Task: estimate the HSE06 on r²SCAN geometries result for an extra Ni atom in amorphous SiO2 with one OH group to six Si (charge +2, Fermi level at mid-gap, mean over cells' lowest sites) (remark: not checked against measurements; the glass is a bond-switching model).
Answer: solution energy referenced to the isolated Ni atom -1.50 eV

Task: estimate the HSE06 on r²SCAN geometries result for an Ru atom inserted into amorphous ZrSiO4 (charge +2, Fermi level at mid-gap, mean over cells' lowest sites) (remark: not checked against measurements; a learned potential made the glass).
Answer: solution energy referenced to the isolated Ru atom -3.48 eV